| Compound | Space group | System | measured | Theory | Remark | Result |
|---|---|---|---|---|---|---|
| Nb-V-Mn compound Nb4V3Mn11 | P-3m1, no. 164 | (11-22) face | - | r²SCAN | - | surface energy σ 2.20 J/m^2 |
| scandium rhodium boride ScRhB | Pbam, no. 55 | - | - | r²SCAN | - | volume 12.9 Å^3/atom |
| lanthanum molybdenum nitride LaMoN3 | R3c, no. 161 | - | - | GGA-PBEsol | - | volume 12.7 Å^3/atom |
| indium tungsten selenide In2WSe4 | Pnma, no. 62 | no spin | - | r2SCAN+rVV10 | - | formation energy -0.33 eV atom⁻¹ |
| praseodymium zirconium chloride PrZrCl7 | P42/mmc, no. 131 | - | - | r2SCAN+rVV10 | 4f moments left out | magnetic moment 0.00 μ_B/atom |
| Cd2TeSe | P-4m2 | - | - | r2SCAN+rVV10 | - | volume 31.4 Å^3/atom |
| Ca2(C2O4)(O2) | C2/m, no. 12 | (010) face | Ca2(C2O4)(O2) (R-3c): surface energy = 0.23 J/m² (single crystal, 298 K) | r²SCAN | - | surface energy σ 0.46 J/m^2 |
| NaSc2Ti2VN6 | P-3m1, no. 164 | - | - | GGA-PBEsol | - | magnetic moment 0.00 μ_B/atom |
| indium tin oxide In2SnO2 | Pbcm, no. 57 | - | - | r2SCAN+rVV10 | - | formation energy -1.24 eV atom⁻¹ |
| Nb-V-W compound NbV6W2 | P-3m1, no. 164 | - | - | r²SCAN | - | volume 14.5 Å^3/atom |
| Ge | - | - | - | r²SCAN | - | formation energy 0.00 eV atom⁻¹ |
| bismuth ruthenium oxide BiRuO4 | P2/c, no. 13 | - | - | r²SCAN | not an altermagnet | spin polarisation of the current along its most favourable direction 0.00 %; max. AM spin splitting 0.00 eV; average altermagnetic (AM) splitting of opposite-spin bands 0.000 eV |